Computed values

r2SCAN meta-GGA gives Zn2SeS in P3m1, No. 156 a hole eff. mass (ab plane) of 0.70 mₑ and a hole effective mass along the c axis of 2.0 mₑ. r2SCAN meta-GGA gives Cs2AuBrF8 in Immm, No. 71 a m*h,b of 5.5 mₑ and an a-axis hole effective mass of 7.7 mₑ. r2SCAN+rVV10 gives SrCl6F2 in P-1 a m*h,b of 0.30 mₑ, a hole mass 11° off the bc-plane normal of 10 mₑ and a hole effective mass mh* normal to the (001) plane of 41 mₑ. r2SCAN+rVV10 predicts that Rb2MgBr3Cl in Immm, No. 71 has a m*h,b of 2.6 mₑ, a hole effective mass along the c axis of 3.1 mₑ and an a-axis hole effective mass of 18 mₑ. r2SCAN+rVV10 predicts that C18H12Cl2N2O4 in P-1, No. 2 has a hole effective mass at 2 degrees from the crystallographic a direction of 9.5 mₑ and a mh* at 2° from [01−1] of 49 mₑ. r2SCAN meta-GGA predicts that RbAg2F4 in C2/c, No. 15 has a m*h,b of 12 mₑ, a hole mass 11° off the bc-plane normal of 18 mₑ and a m* of holes at 11° from the c-axis of 32 mₑ. r2SCAN+rVV10 predicts that KNaHgTe2 in I-4m2, No. 119 has a hole eff. mass (ab plane) of 2.9 mₑ and a hole effective mass along the c axis of 0.11 mₑ. r2SCAN meta-GGA predicts that Rb2PdF5 in P4/mmm, No. 123 has a hole effective mass along the c axis of 0.17 mₑ. r2SCAN+U predicts that Sr2YMn2GaO7 in Ima2, No. 46 has a m*h,b of 2.5 mₑ and a hole effective mass along the c axis of 2.8 mₑ. r2SCAN meta-GGA predicts that K2LiTiP2 in Ibam, No. 72 has a hole effective mass along the c axis of 3.4 mₑ and a m*h,b of 17 mₑ. r2SCAN+rVV10 gives Pb4Sb6S13 in C2/m, No. 12 a m*h,b of 0.39 mₑ, a hole effective mass at 2° from the normal to the ab plane of 11 mₑ and a hole effective mass at 2 degrees from the crystallographic a direction of 29 mₑ. r2SCAN+U predicts that Fe(TeO3)F in P2_1/c, No. 14 has a m* of holes at 12° from the c-axis of 3.6 mₑ, a m*h,b of 4.5 mₑ and a hole mass 12° off the bc-plane normal of 7.4 mₑ.